DFT results

[PW91] TiNiSi2 in Pmmn, (001) surface, 4.8 Å film (remark: doubtful: it includes the strain energy of another functional's geometry): E_surf = 1.01 J m⁻²